DFT results

Calculations on a substrate-free layer, 0.72 nm thick, parallel to the (0001) plane of TaN (P-6m2, hexagonal) (5 atomic planes, top and bottom surfaces terminated by tantalum) with r2SCAN meta-GGA (remark: magnetic here, unlike the bulk, perhaps spuriously; functionals differ widely on its moments; another spin state competes) yield a DOS at EF of 0.448 states/(eV atom).
With r²SCAN on PBEsol geometries, we obtain for randomly distributed N interstitials in Al3Sc (Pm-3m, cubic) (c = 5.8/100 per lattice site) a DOS at EF of 0.33 states/(eV atom).
With PBEsol on rescaled r²SCAN geometries, we obtain for a free-standing 0.73 nm diameter [110] nanowire of Au (Fm-3m) (7 atoms per repeat) a DOS at EF of 0.341 states/(eV atom).
With LDA on PBEsol geometries, we obtain for niobium atoms randomly occupying silicon lattice sites in NbSi2 (P6_222, hexagonal) (3.2 defects per 100 lattice sites, i.e. 5% of the Si sublattice) a DOS at EF of 0.41 states/(eV atom).